[transition-state theory on r2SCAN-D4//PBE0-D3(BJ)] gas-phase reaction Mo(NEt2)6 + NH3 → Mo(NH2)(NEt2)5 + HNEt2 (remark: not checked against measurements; a species has a lower, rearranged form; the barrier from the reactants' complex may be much higher): common logarithm of the pseudo-unimolecular rate constant in s⁻¹ at 200 °C with the co-reactant at 100 Pa = -30.1, common logarithm of the pseudo-unimolecular rate constant in s⁻¹ at 300 °C with the co-reactant at 100 Pa = -24.5, common logarithm of the pseudo-unimolecular rate constant in s⁻¹ at 400 °C with the co-reactant at 100 Pa = -20.6
[r2SCAN meta-GGA] a-InGaZnO4 obtained at a quenching rate of 3 K ps⁻¹, O atom (bonded to 2 In and 1 Ga; 3.75 Å from the defect) at an O vacancy (charge 0; the missing O was bonded to 1 In, 1 Ga and 2 Zn; nearest metals Ga at 1.7 Å, Zn at 1.7 Å, In at 2.6 Å, Zn at 2.8 Å and Ga at 3.7 Å) (remark: not checked against measurements; a learned potential made the glass; with the core hole its sign may differ): O 1s XPS binding energy shift (initial-state approximation) referenced to the mean of all O sites in the defect-free film = 0.18 eV, initial-state O 1s core-level binding energy shift relative to the same atom in the defect-free structure = 0.27 eV
[optB88-vdW//rev-vdW-DF2] surface step C2H5(ads) → C2H4(ads) + H(ads) on CsCl-structured RuSi(110) with mixed Ru/Si termination (remark: the same calculation in rev-vdW-DF2 missed its lab check): ETS − EIS, with the adsorbed reactant as initial state = 1.00 eV
[r2SCAN ΔSCF on r2SCAN+rVV10 geometries] TiO2(001) (anatase, hydroxylated, terminal OH at 4.7 nm⁻²), N atom (in C4H12N2Ti; bonded to 2 C and Ti, and to Ti of the surface) of the adsorbed product of the step O-H* + O-Ti(NMe2)3* → (O)2Ti(NMe2)2* + HNMe2 (earlier: Ti(NMe2)4 binds at O-H and loses NMe2 as HNMe2), adsorption density 0.78 nm⁻² (remark: its lab check passed, but had no case like this; the real surface's full reconstruction is left out; the product may have lower forms): N 1s core-level binding energy (CLBE, from the surface's pre-adsorption vacuum level, aligned to one measured peak) = 403.66 eV
[HSE06 on r2SCAN geometries] Ga2O3 in the amorphous state, O atom (bonded to 3 Ga; 2.57 Å from the defect) at interstitial H (charge +1; as a hydroxyl; nearest metals Ga at 2.4 Å, Ga at 2.5 Å, Ga at 2.6 Å, Ga at 2.6 Å and Ga at 2.7 Å) (remark: such values missed their lab check; a learned potential made the glass): ¹⁷O quadrupolar coupling constant C_Q = 6.78 MHz
[r2SCAN+rVV10] isolated slab with 6 metal-atom layers built from bulk antipolar Pbca HfO2 in the (010) orientation, Miller indices referred to a 10.0 × 5.2 × 5.0 Å cell, 5 H2O adsorbed per 50 Å² surface cell on each side (remark: not checked against measurements): Δd_1,2/d_bulk (cation layers counted from the surface, average of both surfaces) = 0.6 %, Δd_2,3/d_bulk (cation layers counted from the surface, average of both surfaces) = 0.0 %, Δd_3,4/d_bulk (cation layers counted from the surface, average of both surfaces) = 0.0 %
[transition-state theory on optB88-vdW//r2SCAN+rVV10] methyl-functionalized amorphous SiO2 (model of SiOCH) with 2.8 Si-CH3/nm² and 1.4 OH/nm², reaction O-H* + Ru(EtCp)2 → O-Ru(EtCp)* + EtCpH (Ru(EtCp)2 = bis(ethylcyclopentadienyl)ruthenium) at a full inhibitor layer of methanesulfonic acid (bound by MeSO3H + OH* → CH3SO3* + H2O; 0.7 per nm²), lateral cell area 1.45 nm², under 10 Pa of gas (remark: not checked against measurements; one patch of a glass that a learned potential made; the slab may have a lower form; with estimated vibrations): log10 of net reaction events per site per second at 150 °C, disregarding competing reactions = -19.1, log10 of net reaction events per site per second at 250 °C, disregarding competing reactions = -14.7, log10 of net reaction events per site per second at 350 °C, disregarding competing reactions = -12.0
[DD-PBE0 on HSE06 geometries] c-Si, As–Pt defect pair (As_Si–Pt_Si), charge 0, spin 1/2, about Cs symmetry, nucleus: Si with 3 Si at 2.34 to 2.36 Å and 1 As at 2.38 Å, 3.88 Å from the atom with the most spin, mean of 2 alike (remark: the isotropic part lacks core polarization): A_iso(²⁹Si) = -12.4 MHz, axial spin-dipolar term b of the ²⁹Si A-tensor (A∥ = a_iso + 2b) = -1.97 MHz
[r2SCAN+rVV10] clean TiN (100) facet, butanoic acid adsorbed, slab cell with a surface area of 1.16 nm² (remark: not checked against measurements): energy of molecular adsorption, with negative values meaning bound = -1.34 eV
[harmonic transition-state theory on r2SCAN+rVV10//rev-vdW-DF2] reaction Ru(tmm)* + O* → Ru(CH2C(CH)CH2)* + OH* on Ru(0001), tmm: trimethylenemethane (remark: the same calculation in rev-vdW-DF2 missed its lab check on barriers): log10 of the forward reaction rate per site in s⁻¹ at unit coverages and 200 °C = -4.1, log10 of the forward reaction rate per site in s⁻¹ at unit coverages and 300 °C = -1.1, log10 of the forward reaction rate per site in s⁻¹ at unit coverages and 400 °C = 1.0, common logarithm of the rate constant of the back reaction in s⁻¹ per site, at 300 °C and unit coverages = 2.8
[ωB97M-V//ωB97X-D3(BJ)] dissociative electron attachment to gas-phase ZnCl(OSiH3) yielding Cl⁻ and Zn(OSiH3) (remark: not checked against measurements): thermochemical reaction threshold ΔE(0 K) = 0.89 eV
[r2SCAN+rVV10] fluorinated ZnO(10-10) in the wurtzite structure, 11.9×10¹⁴ F/cm², reaction Zn* + 2 F* + 2 HI(g) → Zn vacancy + ZnI2(g) + 2 HF(g) at a top Zn atom (originally bonded to 4 F and 1 O), A = 1.34 nm² per surface cell (remark: this method missed its lab check on which materials etch; the surface is metastable, as it has a lower form): overall reaction energy per removed atom = 0.93 eV